| formula | space group | system | method | result |
|---|---|---|---|---|
| CaRuFeP2 | I-4m2 | point defect Se_P, 1-in-10 replacement | r²SCAN | lattice constant a 3.928 Å; cell length c 10.19 Å; avg. dopant–NN distance (4 neighbors) 2.369 Å; change in average atomic volume 2.838 % |
| Cu4TeSe5 | Pmmn | - | r²SCAN | lattice constant a 7.692 Å; lattice constant b 8.288 Å; cell length c 6.575 Å |